First-principles data

cesium tetraiodoferrate(III) (#14); r2SCAN+U+rVV10; distance between the nearest iron and iodine atoms: 2.54 Å; distance between the nearest cesium and iodine atoms: 3.92 Å
ZrCuZn11 (#12); r²SCAN; worst-axis ρ0λ: 27.4 ×10⁻¹⁶ Ω m²